DFT results

## Li2IrCl6 (space group R-3), sheet, 1 layer
PBEsol+SOC results
remark: doubtful
electron affinity: 6.75 eV

## (101) CaSc$_{4}$Zn$_{5}$ surface (space group P4/mmm), 13.2 Å thick layer
HSE06 results
work function: 3.41 eV

## (100) NiCu$_{3}$ surface (space group I4/mmm), 3.6 Å thick layer
WC results
remark: doubtful: it includes the strain energy of another functional's geometry
surface energy: 2.35 J/m²

## Sn4Ge4SeSTe6 (space group No. 2)
N12 results
remark: doubtful: the gap is so narrow that the bands may be crossed or inverted
calculated band gap: 0.12 eV

## MnBeTe2 (space group Cm)
PBEsol results
remark: not the ground state
volume: 25.9 Å³ per atom

## V$_{5}$Ir$_{4}$Pt (space group P4/mmm)
PBEsol results
elastic constant C33: 427.1 GPa
elastic constant C44: 169.2 GPa
Poisson's ratio (Hill average): 0.298
longitudinal speed of sound in a polycrystal: 5.634 km/s
transverse speed of sound in a polycrystal: 3.024 km/s
elastic Debye temperature: 422.0 K

## (100) PtPdZn$_{4}$ surface (space group C2/m), 4.1 Å thick layer
HISS results
remark: doubtful
work function: 3.40 eV

## FeNi$_{2}$GeO$_{6}$ (space group R3)
r²SCAN results
remark: doubtful
density of states within about 0.4 eV of the Fermi level: 0.241 states/eV per atom
spin polarisation near the Fermi level: 98.77 %

## Cs$_{2}$MoOF$_{5}$, (100) thin film, slab thickness ca. 10 Å, Miller indices {110} referred to the underlying cubic lattice
HSE06 results
largest spin moment on one atom: 0.549 μB

## YbNi2P2 (space group Fmmm)
r²SCAN results
bulk modulus: 143 GPa

## Fe2USi2 (space group I4/mmm, tetragonal), (1 0 0) face, film 3.9 angstroms in thickness
PBEsol+SOC results
surface energy: 2.13 J/m²

## (100) palladium silicide surface (space group P4/nmm), 5.6 Å thick layer
PBEsol results
density of states within about 0.2 eV of the Fermi level: 0.442 states/eV per atom

## (010) ordered K$_{0.5}$Na$_{0.5}$C surface (space group Pnma), 13.6 Å thick layer
HSE06 results
ionization energy: 5.42 eV

## (010) Hf$_{2}$CoSn surface (space group P2$_{1}$/m), 3.6 Å thick layer
HSE06 results
density of states within about 0.2 eV of the Fermi level: 0.592 states/eV per atom

## LaPd$_{8}$Ni$_{4}$ (space group I4/mmm), neutral nitrogen in an interstitial position (N$_{\mathrm{i}}$), 26-site supercell, all Δμ = 0 relative to the elemental phases
PET-OMat-S (machine-learned potential) results
formation energy: 0.87 eV

## ordered Hf$_{0.5}$Zr$_{0.5}$Ga (space group C2), neutral oxygen in an interstitial position (O$_{\mathrm{i}}$), simulation box of 32 atoms
r²SCAN results
largest shift of a host atom: 0.163 Å

## (010) InBNP surface (space group Cm), 6.0 Å thick layer
vdW-DF2 results
calculated smallest direct gap: 0.781 eV

## TiIr5 (space group Cmmm)
PET-OMAD-S (machine-learned potential) results
lowest optical phonon at the zone centre (negative if imaginary): 107.5 cm⁻¹

## NaCuMnSe$_{2}$ (space group Cm), arsenic substitutional on selenium (As$_{\mathrm{Se}}$) (next to 1 Cu and 3 Mn), on 1 of 12 sublattice sites
r²SCAN results
remark: doubtful: the moment doesn't fit the electron count, so bands are partly filled on this k-mesh
net spin moment of the cell: 0.558 μB
largest spin moment on one atom: 4.270 μB

## Ti$_{4}$TaRu$_{3}$Al$_{2}$ (space group P4mm)
r²SCAN results
volume: 15.3 Å³ per atom

## FeNi$_{4}$Al$_{3}$ (space group Cmmm)
MS-PBEl results
remark: not the ground state; doubtful: it includes the strain energy of another functional's geometry
energy of mixing from Fe5Al3 and Ni5Al3 in the Cmmm structure: -16.78 meV/atom

## Pt8Ag (space group I4/mmm), neutral Pt vacancy (next to 2 Ag and 8 Pt), 27-atom cell
PBEsol results
density of states within about 0.4 eV of the Fermi level: 1.035 states/eV per atom

## (100) tetragonal CePdAl$_{3}$ surface, 4.3 Å thick layer
PET-OMat-S (machine-learned potential) results
surface energy: 1.06 J/m²

## Au$_{4}$InSn$_{2}$ (space group Pbam), mercury substitutional on indium (Hg$_{\mathrm{In}}$), on 1 of 4 sublattice sites
PBEsol results
remark: doubtful
density of states within about 0.4 eV of the Fermi level: 0.311 states/eV per atom